First-principles data

NiFeO3 in R3 by r2SCAN+U shifted to the HSE06 gap -> refractive index in the long-wavelength limit 3.11, ε∞ 9.65, RI at 589 nm 3.40, optical birefringence (λ → ∞) 0.092, optical anisotropy Δn (589 nm) 0.352, threshold energy for direct absorption of 1 per micrometer 1.67 eV
EuGa2(SeO3)4 in P2/m by DFT-r2SCAN -> electron effective mass for density of states calculations 0.43 m_0, conduction-band effective DOS at 300 K 7e+18 cm⁻³, energy offset of the next same-spin conduction band 0.43 eV, separation between Ec↑ and Ec↓ 0.09 eV, effective mass of a hole (m*h) 40 m_0, mdh* 14 m_0
Sr2Pd6AlP in R-3m by DFT-r2SCAN -> minimum Pd–P interatomic distance 2.32 Å, minimum Pd–Al interatomic distance 2.48 Å, minimum Sr–Pd interatomic distance 3.28 Å
Ag3Sn in Pmm2 by DFT-r2SCAN -> bulk modulus B0 84 GPa